{"formula": "Nb2WO8", "sg": "Cm", "case": "reaction: anode_Li", "xc": "the RPA on a reaction (on r²SCAN's orbitals, with some energies from r²SCAN)", "remark": "from its rivals", "mean voltage with Li down to 0.05 V by the RPA [V]": 1.34}